First-principles data

Formula	Symmetry	Case	Method	Remark	Result
gas-phase ligand exchange TiCpCl3 + Al(CH3)3 → Ti(CH3)Cl3 + Al(CH3)2Cp	-	-	CCSD(T)//ωB97X-D3(BJ)	not checked against measurements	enthalpy change of the reaction at 298 K 114.9 kJ/mol
ordered Mg$_{0.125}$Zn$_{0.875}$Se	F-43m	Re substitutional on Mg (ReMg), an ordered alloy	r2SCAN with HSE06 band edges	such peaks were too low in GaN	PL peak position for radiative electron capture by the +2 charge state 1.61 eV
adsorbate-free Ta(110)	-	C atom (bonded to H, 2 C and Hf, and to 3 Ta of the surface) of intact adsorbed HfCp(NMe2)3, coverage 0.81 per nm²	r2SCAN on r2SCAN+rVV10 geometries	partly dissociated, with a bond stretched by over 18%	ground-state QTAIM charge of C -0.52 e; Bader charge on C in the core-hole state, including the charge of the hole -1.15 e; number of electrons gained by the adsorbate on core-hole formation from Bader analysis, which overestimates the charge transfer 0.81
In-Ga-Zn oxide (amorphous, 2:1:3 metal atomic ratio)	-	O atom (bonded to 1 In, 2 Ga and 1 Zn; 3.05 Å from the defect) at an O vacancy (charge 0; the missing O was bonded to 3 In; nearest metals In at 1.9 Å, In at 2.0 Å, In at 2.6 Å, Ga at 2.7 Å and Ga at 3.2 Å)	HSE06 on r2SCAN geometries	such values missed their lab check; a learned potential made the glass	¹⁷O NMR quadrupolar coupling parameter C_Q -2.22 MHz
the gas-phase ligand exchange RuCl2(CO)3 + Al(CH3)3 → Ru(CH3)Cl(CO)3 + Al(CH3)2Cl	-	-	transition-state theory with Eckart tunneling on ωB97M-V//ωB97X-D3(BJ) (ωB97X-V for some structures)	not checked against measurements; in ωB97M-V at 300 °C it's limited by collisions, so only an upper bound; overstated, as the saddle lies below the reactants; the pair may be trapped as a complex	log₁₀[k$_∞$(100 °C)/(cm³ molec⁻¹ s⁻¹)] -9.5; log₁₀[k$_∞$(200 °C)/(cm³ molec⁻¹ s⁻¹)] -9.5; log₁₀[k$_∞$(300 °C)/(cm³ molec⁻¹ s⁻¹)] -9.4; log₁₀[k$_∞$(400 °C)/(cm³ molec⁻¹ s⁻¹)] -9.4
MgZnO$_2$ (Pmc21) with 12.5% of the Mg sites occupied by Al (2.6×10²¹ cm⁻³)	-	ordered alloy, periodic array of neutral dopants, at the undoped r2SCAN lattice, no spin-orbit coupling	TASK on r2SCAN geometries	the same calculation in HSE06 missed its lab check	increase in the optical gap ΔE$_g$,opt (undoped host, rigid bands, equal electron density) 1.508 eV; m*$_{opt}$ (undoped host, rigid bands, same electron concentration) 0.599 m_0; unscreened free-carrier plasma energy from rigid filling of the undoped host's conduction bands to the same electron concentration 2.47 eV
OZn	-	Ga substitutional on Zn adjacent to a Cu substitutional on Zn (GaZn–CuZn), charge +1, spin 1/2, about C1 symmetry, nucleus: O with 1 Cu at 1.92 Å and 3 Zn at 1.95 to 2.00 Å, 1.92 Å from the atom with the most spin	r2SCAN on HSE06 geometries	in a test radical the isotropic part was over 25% off the all-electron value	¹⁷O isotropic hyperfine coupling constant -17.8 MHz; anisotropic ¹⁷O hyperfine coupling constant b (A∥ = a + 2b) -12.8 MHz
amorphous Si$_3$N$_4$ slab bearing 4.3 NH$_2$ and 4.3 NH per square nanometer of surface	-	band of the symmetric N-H stretch of NH2 bonded to Si (the higher in wavenumber of 2 such; one mode per cell) at the reacting site after the step N-H* + SiMe3(NMe2) → N-SiMe3* + HNMe2, 1.2 nm² cell	DFT (PBEsol)	such values missed their lab check in r2SCAN+rVV10; one small patch, and a learned potential made the glass; the product may have lower forms	harmonic normal-mode frequency 3379 cm-1